First-principles data

## InGaZnO4 with an amorphous structure, O atom (bonded to 2 In, 1 Ga and 1 Zn; 2.79 Å from the defect) at an O vacancy (charge 0; the missing O was bonded to 1 In and 2 Zn; nearest metals Zn at 1.9 Å, In at 1.9 Å, Zn at 2.3 Å, Ga at 2.8 Å and Ga at 3.0 Å)
HSE06 on r2SCAN geometries results
remark: such values missed their lab check; a learned potential made the glass
C_Q (e²qQ/h) of ¹⁷O: -1.80 MHz